DFT results

[r2SCAN-L] Al2CoRu (#123): density of states within about 0.4 eV of the Fermi level = 0.656 states/eV per atom
[PBEsol] NiFeCs2C6N6 (#225): largest spin moment on one atom = 1.596 μB
[HSE06] NiZrGe (#62), (001) facet, 10.9 Å thick film: computed band gap = 0.00 eV
[r²SCAN] AlPtFeHf (#216), In_Al, sublattice concentration 1/8: substitution energy = 1.01 eV
[r2SCAN+D3(BJ)+SOC] Li2FrAs (#59), (010) facet, 17.6 Å thick film: surface energy = 0.45 J/m²
[HSE06] CrTi8WC10 (#12), neutral V_Ti (site 2 of 4), 40-atom supercell: density of states within about 0.4 eV of the Fermi level = 0.176 states/eV per atom, spin polarisation near the Fermi level = 16.77 %, net spin moment of the cell = 3.746 μB, largest spin moment on one atom = 2.412 μB
[r2SCAN+SOC] Nb2Te3 (#11) (remark: doubtful: it includes the strain energy of another functional's geometry): energy of formation = -0.52 eV per atom
[vdW-DF2] InAgZr6 (#200): density of states within about 0.4 eV of the Fermi level = 1.033 states/eV per atom